First-principles data

According to r²SCAN ΔSCF on r²SCAN+rVV10 geometries, a surface C atom (bonded to 4 H; 2.3 Å below the adsorbate-free surface's top heavy atom) beside reacted atomic H (turned into CH4 (with CH3 from the slab, with no bond to the surface)) on am-SiO2 with a surface concentration of 4.1 Si-CH3 moieties per nm² (at a coverage of 0.69/nm²) (remark: its lab check passed, but had no case like this; one small patch, and a learned potential made the glass; other products may be lower) has a C 1s core-level binding energy (CLBE, from the surface's pre-adsorption vacuum level, aligned to one measured peak) of 289.04 eV.